First-principles data

Q: What does r²SCAN give for amorphous indium gallium oxide (In:Ga = 1:1 in atomic ratio) with interstitial oxygen (charge -2, as an oxide ion, with O bonded to Ga at 1.88 Å, Ga at 2.06 Å, In at 2.16 Å, Ga at 2.21 Å) (remark: a learned potential made the glass)?
A: The highest harmonic wavenumber of the defect's atoms, with the host held is 640 cm-1 and the Bader charge of that O is -1.35 e.

Task: estimate the r²SCAN on r²SCAN+rVV10 geometries result for an unsupported (100) nanosheet comprising 8 cationic layers of t-Hf0.5Zr0.5O2 (P42/nmc) ((hkl) in the 3.6 × 3.6 × 5.2 Å cell setting, Hf/Zr ordered in alternate planes, in-plane εxx = εyy = -3%, no adsorbates) (remark: not checked against measurements; the film left that phase as it relaxed, and what it became depends on the search).
Answer: excess energy per surface area (mean of both faces, relative to the equally strained crystal) 1.364 J/m², energy relative to the bulk monoclinic (P21/c) phase without strain 515.1 meV per cation and magnitude of the difference between its faces' vacuum levels 0.19 eV

Q: What does PBEsol ΔSCF on r²SCAN+rVV10 geometries give for a C atom (bonded to 2 H and 2 C; one of 2 alike) of intact adsorbed BuNH2 on hydroxylated monoclinic HfO2(-111), with 2.3 terminal OH and 2.3 bridging OH per nm² (coverage 0.76 per nm²) (remark: its lab check passed, but had no case like this)?
A: The core-level C 1s binding energy (from the vacuum level of the adsorbate-free surface, calibrated to one measured line) is 290.20 eV.

Q: What does rev-vdW-DF2 give for the band of the bend of OH bonded to Si (mixed with the motion of the slab's own bonds; Si-O stretch of OH bonded to Si; one mode per cell) on amorphous SiO2 with 2.1 OSiMe3/nm² and 2.1 OH/nm² (supercell cross-section 1.5 nm²) (remark: such values missed their lab check in r2SCAN+rVV10; one small patch, and a learned potential made the glass)?
A: The harmonic wavenumber is 967 cm-1.